Computed values

Crystal & System & Method & Remark & ΔE_mix vs. isostructural 2D Ti2SSe3 and 2D Ti2STe3 [meV per atom] \\
\hline
Ti2STe2Se & sheet & LAK & doubtful: it includes the strain energy of another functional's geometry & -6.096 \\